| formula | space group | case | method | remark | result | experiment |
|---|---|---|---|---|---|---|
| HfSnO4 | No. 12 | - | GGA-PBEsol | doubtful: two programs disagree under PBEsol | mean lattice thermal conductivity at 300 K 13.18 W/(m K); mean lattice thermal conductivity at 300 K with a single isotope of each element 13.29 W/(m K) | - |
| zinc-blende GaSb | F-43m | at 4.5 GPa | r²SCAN | - | mean lattice thermal conductivity at 300 K 42.03 W/(m K); mean lattice thermal conductivity at 300 K with a single isotope of each element 43.56 W/(m K) | GaSb (cubic, F-43m) at ambient pressure: thermal conductivity = 0.35 W/(cm K) (298 K) |
| In3GaP2As2 | No. 156 | - | PET-MAD-S 1.6 (machine-learned potential) | - | mean lattice thermal conductivity at 300 K 24.81 W/(m K); lattice thermal conductivity across the c axis at 300 K 26.31 W/(m K); lattice thermal conductivity along the c axis at 300 K 21.82 W/(m K); mean lattice thermal conductivity at 300 K with a single isotope of each element 24.96 W/(m K) | - |
| Mg4ZnO5 | No. 166 | at 3 GPa | PET-MAD-S 1.6 (machine-learned potential) | - | mean lattice thermal conductivity at 300 K 15.96 W/(m K); lattice thermal conductivity across the c axis at 300 K 19.25 W/(m K); lattice thermal conductivity along the c axis at 300 K 9.376 W/(m K); mean lattice thermal conductivity at 300 K with a single isotope of each element 16.99 W/(m K) | - |
| Mg2ZnAs2 | No. 156 | - | r²SCAN | - | mean lattice thermal conductivity at 300 K 1.823 W/(m K); lattice thermal conductivity across the c axis at 300 K 2.112 W/(m K); lattice thermal conductivity along the c axis at 300 K 1.244 W/(m K); mean lattice thermal conductivity at 300 K with a single isotope of each element 1.840 W/(m K) | - |
| Mg3HgS4 | No. 215 | at 2 GPa | PET-MAD-S 1.6 (machine-learned potential) | - | mean lattice thermal conductivity at 300 K 5.303 W/(m K); mean lattice thermal conductivity at 300 K with a single isotope of each element 5.417 W/(m K) | - |
| GaAlAsSb | No. 156 | at 2 GPa | PET-OMAD-S (machine-learned potential) | - | mean lattice thermal conductivity at 300 K 21.96 W/(m K); lattice thermal conductivity across the c axis at 300 K 23.79 W/(m K); lattice thermal conductivity along the c axis at 300 K 18.30 W/(m K); mean lattice thermal conductivity at 300 K with a single isotope of each element 22.34 W/(m K) | - |
| Al5AsSb4 | Imm2 | at 0.5 GPa | PET-MAD-S 1.6 (machine-learned potential) | - | mean lattice thermal conductivity at 300 K 28.54 W/(m K); mean lattice thermal conductivity at 300 K with a single isotope of each element 29.05 W/(m K) | - |
| GeSi2 | P-3m1 | at 1.5 GPa | PET-OMat-S (machine-learned potential) | - | mean lattice thermal conductivity at 300 K 66.28 W/(m K); lattice thermal conductivity across the c axis at 300 K 72.74 W/(m K); lattice thermal conductivity along the c axis at 300 K 53.36 W/(m K); mean lattice thermal conductivity at 300 K with a single isotope of each element 76.39 W/(m K) | - |
| MgHg3Te4 | No. 160 | - | r²SCAN | doubtful | mean lattice thermal conductivity at 300 K 1.084 W/(m K); lattice thermal conductivity along the c axis at 300 K 0.650 W/(m K); mean lattice thermal conductivity at 300 K with a single isotope of each element 1.090 W/(m K) | - |
| lanthanum fluorosulfide (LaSF) | No. 187 | - | PET-MAD-S 1.6 (machine-learned potential) | - | mean lattice thermal conductivity at 300 K 6.153 W/(m K); lattice thermal conductivity across the c axis at 300 K 5.905 W/(m K); lattice thermal conductivity along the c axis at 300 K 6.650 W/(m K); mean lattice thermal conductivity at 300 K with a single isotope of each element 6.159 W/(m K) | - |
| CuAu-ordered Ga2AsP | No. 115 | - | r²SCAN | - | mean lattice thermal conductivity at 300 K 44.33 W/(m K); lattice thermal conductivity across the c axis at 300 K 46.71 W/(m K); lattice thermal conductivity along the c axis at 300 K 39.57 W/(m K); mean lattice thermal conductivity at 300 K with a single isotope of each element 45.58 W/(m K) | GaP0.5As0.5 (alloy, F-43m): thermal conductivity = 0.14 W/(cm K) (polycrystal, 273 K, Te-, Se- or Si-doped, n = 2-4e18 cm-3) |
| MgZnO2 | No. 123 | at 10 GPa | r²SCAN | - | mean lattice thermal conductivity at 300 K 32.97 W/(m K); lattice thermal conductivity across the c axis at 300 K 33.71 W/(m K); lattice thermal conductivity along the c axis at 300 K 31.48 W/(m K); mean lattice thermal conductivity at 300 K with a single isotope of each element 34.44 W/(m K) | - |
| GeSi3 | No. 156 | at 4 GPa | PET-MAD-S 1.6 (machine-learned potential) | - | mean lattice thermal conductivity at 300 K 90.58 W/(m K); lattice thermal conductivity across the c axis at 300 K 99.98 W/(m K); lattice thermal conductivity along the c axis at 300 K 71.78 W/(m K); mean lattice thermal conductivity at 300 K with a single isotope of each element 103.2 W/(m K) | Si0.75Ge0.25 (alloy, amorphous): thermal conductivity = 0.76 W/(m K) (film, differential 3-omega), thermal conductivity = 0.76 W/(m K) (298 K, sputtered film, out-of-plane) |
| alpha-tin | - | - | r²SCAN | - | mean lattice thermal conductivity at 300 K 22.60 W/(m K); mean lattice thermal conductivity at 300 K with a single isotope of each element 23.91 W/(m K) | Sn (white, I41/amd): thermal conductivity = 66.6 W/(m K) (298 K) |
| Ag2HgGeS4 | No. 121 | - | r²SCAN | doubtful: two programs disagree under PBEsol | mean lattice thermal conductivity at 300 K 0.479 W/(m K); lattice thermal conductivity across the c axis at 300 K 0.519 W/(m K); lattice thermal conductivity along the c axis at 300 K 0.400 W/(m K); mean lattice thermal conductivity at 300 K with a single isotope of each element 0.481 W/(m K) | - |